compound, symmetry, method, remark, E_form [eV/atom]
PbSnZnSe3, P3m1, PET-OMat-S (machine-learned potential), -, -0.44
Ti2Nb2Cu3, P3m1, r2SCAN+SOC, doubtful: it includes the strain energy of another functional's geometry, -0.04
HfTa4CN4, R3m, DFT-PBEsol, -, -1.19
RbCd2Zn2As3, P-4m2, DFT-PBEsol, -, -0.20
CuScTe2, I-42d, SevenNet-0 (machine-learned potential), -, -0.67
AtIBr2, Cmc21, r2SCAN+D3(BJ), -, -0.40
CdSnZn2Te4, I-4, PET-MAD-S 1.6 (machine-learned potential), -, -0.39
BiCsSe2, R-3m, SCAN+rVV10, -, -0.82
CsLaCdCl6, P312, MS2, doubtful: it includes the strain energy of another functional's geometry, -2.02
Y2AlSi, Amm2, hybrid DFT (HSE06), doubtful: it includes the strain energy of another functional's geometry, -0.78
La6SiC2I6, C2/m, rev-vdW-DF2, -, -1.20
Fe5Al4Si, P4/mmm, PET-OMat-S (machine-learned potential), -, -0.38
Ti13Fe3, Amm2, DFT (r2SCAN), doubtful: it includes the strain energy of another functional's geometry, 0.03
HfNbCSb, P-3m1, DFT-PBEsol, -, -0.68
La4CuO7, C2/m, MACE-MPA-0 (machine-learned potential), -, -3.14
MgPt4Zn3, I4/mmm, revTPSS, doubtful: it includes the strain energy of another functional's geometry, -0.64